Simulation summary

Calculations on interstitial B paired with Ti substituting for Ru in hexagonal Ru (space group P6₃/mmc) (96-site supercell, 4.51 Å apart, sharing 1 host neighbour, B beside 6 Ru) with PBEsol on rescaled r2SCAN geometries (remark: not checked against measurements) yield a binding energy of the complex (positive if association is favoured) of 0.069 eV. Calculations on the Zn_Cu–F_Cu defect pair in cubic Cu (space group Fm-3m) (108-site supercell, 2.64 Å apart, on lattice sites 2.53 Å apart, sharing 2 host neighbours) with RPBE on rescaled r2SCAN geometries (remark: the same calculation in r2SCAN missed its lab check on indium's pairs in Cu and Ag) yield a binding energy of the complex (positive if association is favoured) of 0.091 eV.